Simulation summary

Q: What does r2SCAN meta-GGA give for V_O with NH added, near the amorphous HfO2/amorphous SiO2 interface (within non-crystalline HfO2, 0.3 Å from interface no. 1) (remark: one site in one model; a metastable level in HSE06; includes a wider rearrangement of the stack; the same calculation in HSE06 missed its lab check)?
A: The transition level above valence band of amorphous HfO2 (-1/-2) is 3.11 eV.